At the r²SCAN level, the (110) face of Ti3Co2NiSi3 [Amm2] (film thickness 7.0 Å) shows a DOS within ~0.2 eV of EF of 0.784 states/eV per atom.